DFT results

Crystal  Theory  Remark  Result
CH3CH2NHCH3 on Ni-terminated δ-Ni2Si(100), axes b < a < c  detailed balance with unit sticking on rev-vdW-DF2  this method missed its lab check on binding energies  log10 k_des (s⁻¹) at 200 °C 1.5; log10 k_des (s⁻¹) at 300 °C 4.2; log10 k_des (s⁻¹) at 400 °C 6.1
gaseous Ti(NHtBu)(OMe)3  PBE0-D3(BJ)  -  permanent dipole moment 0.41 D; HOMO level -6.49 eV; computed HOMO/LUMO gap, ΔEH-L 5.82 eV; zero-point energy (ZPE) 689.2 kJ mol⁻¹; absolute entropy at 298 K (standard state) 595 J/(mol K); harmonic frequency of the mode with the highest IR intensity 1198 cm-1